Formula  Space group  Functional  Remark  Result
NbPt  P4/nmm  DFT (r2SCAN)  -  product of resistivity and electron mean free path in the ab plane 7.978 10⁻¹⁶ Ω m²; ρλ product along [001] 14.15 10⁻¹⁶ Ω m²
trigonal In1 Na1 S2  P3m1, No. 156  DFT-PBEsol  -  static ε_r 12.1
monoclinic Be2 S1 Se3 Zn2  Cm, No. 8  r2SCAN+D3(BJ)-ATM  doubtful  CBM effective mass 0.49 m0
tetragonal Ga1 Ru2 Si1 Y1  I4mm, No. 107  AM05  -  average DOS within approximately ±0.2 eV of the Fermi level 0.528 states/eV per atom